First-principles data

Q: What does HSE06@PBE give for the (11-20) surface of AlBNP [#156] (6.3 Å thick film)?
A: The ionization energy is 5.75 eV.

Q: What does PBE0 give for the (010) surface of BaH2 [Pnma] (10.3 Å film)?
A: The ionization energy is 4.55 eV.

Task: estimate the PBEsol+D3(BJ) result for the (100) surface of GeSiO4 [Cmmm] (12.3 Å film).
Answer: ionization energy 7.99 eV

Q: What does PBE+D3 give for neutral Sb on the Bi site (site 1 of 2) in a sheet of InBi₂SbTe₆ (supercell size: 20 atoms) (remark: doubtful)?
A: The ionization energy is 5.21 eV.

Task: estimate the WC result for the (11-20) surface of InAlSb2 [P3m1] (8.9 Å film).
Answer: ionization energy 4.94 eV

Task: estimate the PBE result for the (11-20) surface of GaAlSb2 [R3m] (13.0 Å film).
Answer: ionization energy 4.63 eV

Q: What does LDA give for a sheet of InGaS2 [P63mc] (3 layers) (remark: doubtful)?
A: The ionization energy is 6.50 eV.

Task: estimate the RPBE result for the (010) surface of orthorhombic PbF₂ (9.6 Å thick film).
Answer: ionization energy 5.91 eV

Q: What does PBE+D4 give for the (11-20) surface of CuPt-ordered In₂PAs (6.3 Å thick film)?
A: The ionization energy is 5.01 eV.

When SiO2 (amorphous) is measured, the ionisation energy is 9.4 eV.
Q: What does PBEsol give for the (0001) surface of alpha-quartz SiO2 [P3221] (5.5 Å film)?
A: The ionization energy is 8.33 eV.

Task: estimate the HSE03 result for the (11-20) surface of Ga₅P₃As₂ [#160] (4.0 Å thick film).
Answer: ionization energy 5.82 eV

Task: estimate the PBE+D3(BJ) result for an atomically thin sheet of Hf₃S₃Te₂Se [#157] (1 ML).
Answer: ionization energy 4.86 eV